First-principles data

orthorhombic Sr₂Ta₂O₇ (strontium tantalum oxide) (Cmc2₁, orthorhombic) | r2SCAN | elastic constant C44 44.1 GPa | elastic constant C55 106 GPa | elastic constant C66 71.0 GPa
RuGe2 (C2/m) | r2SCAN | elastic constant C46 15.7 GPa
monoclinic La₄IrPtSe₂ (lanthanum iridium platinum selenide) (P2/m, monoclinic) | r2SCAN+rVV10 | elastic constant C44 24.1 GPa | elastic constant C55 26.4 GPa | elastic constant C66 33.9 GPa | elastic constant C15 -11.3 GPa | elastic constant C25 9.8 GPa | elastic constant C35 0.1 GPa
tetragonal Zr₅BN₄ (I4/m, tetragonal) | r2SCAN | elastic constant C11 475 GPa | elastic constant C12 127 GPa | elastic constant C13 111 GPa | elastic constant C33 507 GPa | elastic constant C44 149 GPa | elastic constant C66 159 GPa
monoclinic Ba₂Sr₃CaS₆ (barium strontium calcium sulfide) (C2/m, monoclinic) | r2SCAN+rVV10 | elastic constant C46 12.0 GPa
Dy2Ni2Al (Immm) | r2SCAN | elastic constant C44 22.7 GPa | elastic constant C55 36.4 GPa | elastic constant C66 55.9 GPa
monoclinic LaTaO₄ (lanthanum tantalum oxide) (P2₁/c, monoclinic) | r2SCAN | elastic constant C46 -42.5 GPa
monoclinic LiAg₃Ru₂O₆ (lithium silver ruthenium oxide) (C2/m, monoclinic) | r2SCAN | elastic constant C11 172 GPa | elastic constant C12 61.0 GPa | elastic constant C13 86.0 GPa | elastic constant C22 174 GPa | elastic constant C23 84.3 GPa | elastic constant C33 357 GPa
monoclinic Ag₂NiSnF₈ (silver nickel tin fluoride) (P2/m, monoclinic) | r2SCAN+U | elastic constant C46 8.2 GPa
orthorhombic ScRh₃Si₂ (scandium rhodium silicide) (Imma, orthorhombic) | r2SCAN | elastic constant C44 98.7 GPa | elastic constant C55 83.0 GPa | elastic constant C66 86.5 GPa
monoclinic Ta₄C₃ (tantalum carbide) (C2/m, monoclinic) | r2SCAN | elastic constant C46 15.5 GPa
monoclinic SbSe₂ (C2/m, monoclinic) | r2SCAN+rVV10 | elastic constant C44 7.5 GPa | elastic constant C55 12.3 GPa | elastic constant C66 22.8 GPa | elastic constant C15 4.0 GPa | elastic constant C25 -1.2 GPa | elastic constant C35 -0.3 GPa
CsBiMgBr6 (P312) | r2SCAN+rVV10 | elastic constant C11 27.0 GPa | elastic constant C12 14.8 GPa | elastic constant C13 11.8 GPa | elastic constant C33 13.6 GPa | elastic constant C44 6.6 GPa | elastic constant C15 3.5 GPa
triclinic TaAsO₄ (P-1, triclinic) | r2SCAN | elastic constant C45 -1.7 GPa | elastic constant C46 2.6 GPa | elastic constant C56 1.2 GPa
orthorhombic Rb₂Ga₂P₂S₉ (Pmn2₁, orthorhombic) | r2SCAN+rVV10 | elastic constant C44 6.5 GPa | elastic constant C55 3.4 GPa | elastic constant C66 3.6 GPa
tetragonal intermetallic FeNi₄Zn₅ (P4/mmm, tetragonal) | r2SCAN | elastic constant C11 258 GPa | elastic constant C12 79.8 GPa | elastic constant C13 144 GPa | elastic constant C33 187 GPa | elastic constant C44 113 GPa | elastic constant C66 61.7 GPa
triclinic NpH₃CPO₅ (P-1, triclinic) | r2SCAN+rVV10 | elastic constant C11 12.1 GPa | elastic constant C12 9.6 GPa | elastic constant C13 6.9 GPa | elastic constant C22 152 GPa | elastic constant C23 37.3 GPa | elastic constant C33 148 GPa
monoclinic Cs₂Fe(SO₄)₂·6H₂O (P2₁/c, monoclinic) | r2SCAN+U | elastic constant C11 38.1 GPa | elastic constant C12 20.5 GPa | elastic constant C13 21.8 GPa | elastic constant C22 44.1 GPa | elastic constant C23 16.8 GPa | elastic constant C33 38.2 GPa
Pu2F5 (C2/c) | r2SCAN | elastic constant C44 40.4 GPa | elastic constant C55 41.4 GPa | elastic constant C66 36.7 GPa | elastic constant C15 9.0 GPa | elastic constant C25 4.2 GPa | elastic constant C35 2.1 GPa
Zr6PtZn5 (Immm) | r2SCAN | elastic constant C11 182 GPa | elastic constant C12 102 GPa | elastic constant C13 77.3 GPa | elastic constant C22 140 GPa | elastic constant C23 116 GPa | elastic constant C33 180 GPa
tetragonal Ba₃GaO₄F (I4/mcm, tetragonal) | r2SCAN | elastic constant C11 115 GPa | elastic constant C12 66.0 GPa | elastic constant C13 60.3 GPa | elastic constant C33 151 GPa | elastic constant C44 47.7 GPa | elastic constant C66 44.9 GPa
monoclinic C₁₄H₁₁O₄Rb (C2/c, monoclinic) | r2SCAN+rVV10 | elastic constant C44 1.7 GPa | elastic constant C55 9.6 GPa | elastic constant C66 2.8 GPa | elastic constant C15 7.0 GPa | elastic constant C25 0.6 GPa | elastic constant C35 1.9 GPa
orthorhombic intermetallic V₃Ru₅ (Cmmm, orthorhombic) | r2SCAN | elastic constant C11 364 GPa | elastic constant C12 243 GPa | elastic constant C13 241 GPa | elastic constant C22 394 GPa | elastic constant C23 202 GPa | elastic constant C33 406 GPa
orthorhombic intermetallic Fe₅Ni₃ (Cmmm, orthorhombic) | r2SCAN | elastic constant C11 196 GPa | elastic constant C12 177 GPa | elastic constant C13 145 GPa | elastic constant C22 316 GPa | elastic constant C23 88.3 GPa | elastic constant C33 305 GPa